Computed values

We ran vdW-DF on L12 LaSn₃ (Pm-3m, #221) and found that its density of states within about 0.4 eV of the Fermi energy is 0.579 states/eV per atom.
We ran DFT-r2SCAN on Ge-site Ga in IrPdGe (P4/nmm, #129) (1/8 substitution) and found that its density of states within about 0.4 eV of the Fermi energy is 0.640 states/eV per atom.